G0W0@r²SCAN gives geikielite (MgTiO3) (R-3, rhombohedral) a computed difference between the direct and fundamental G0W0 band gaps without excitonic effects of 0.02 eV.

G0W0@r²SCAN gives Al2MoO6 (P4_2/mnm, tetragonal) a computed difference between the direct and fundamental G0W0 band gaps without excitonic effects of 0.00 eV.

G0W0@r²SCAN predicts that CeTeO5 (C2/c, monoclinic) has a computed difference between the direct and fundamental G0W0 band gaps without excitonic effects of 0.08 eV.

G0W0@r²SCAN predicts that InAl3As4 (P-43m) has a computed difference between the direct and fundamental G0W0 band gaps without excitonic effects of 0.00 eV.

G0W0@r²SCAN gives Mg2CdO3 (P-3m1, trigonal) a computed difference between the direct and fundamental G0W0 band gaps without excitonic effects of 0.13 eV.

G0W0@r²SCAN predicts that Sr4Zr3O10 (Pbca, orthorhombic) has a computed difference between the direct and fundamental G0W0 band gaps without excitonic effects of 0.06 eV.

G0W0@r²SCAN gives cubic pyrochlore Sc2Ge2O7 a computed difference between the direct and fundamental G0W0 band gaps without excitonic effects of 0.10 eV.

G0W0@r²SCAN predicts that ordered In0.2Al0.8Sb (Imm2, orthorhombic) has a computed difference between the direct and fundamental G0W0 band gaps without excitonic effects of 0.05 eV.

G0W0@r²SCAN gives zabuyelite (Li2CO3) (C2/c, monoclinic) a computed difference between the direct and fundamental G0W0 band gaps without excitonic effects of 0.15 eV.

G0W0@r²SCAN gives half-Heusler YPdBi (F-43m, cubic) a computed difference between the direct and fundamental G0W0 band gaps without excitonic effects of 0.00 eV.

G0W0@r²SCAN predicts that ZrGe2O6 (P-31m, trigonal) has a computed difference between the direct and fundamental G0W0 band gaps without excitonic effects of 0.22 eV.

G0W0@r²SCAN gives BaSeO4 (Pnma, orthorhombic) a computed difference between the direct and fundamental G0W0 band gaps without excitonic effects of 0.03 eV.